Simulation summary

DyPaNi2B8 (I4/mmm)
functional: r2SCAN
formation energy per atom: -0.6 eV atom⁻¹

KTlGa2Te3 (P2/m)
functional: r2SCAN+rVV10
formation energy per atom: -0.6 eV atom⁻¹

osarsite (OsAsS) (P21/c)
functional: HSE06
formation energy per atom: -0.5 eV atom⁻¹

Cu2Sc2O2SeS (P4mm)
functional: r2SCAN
formation energy per atom: -2.1 eV atom⁻¹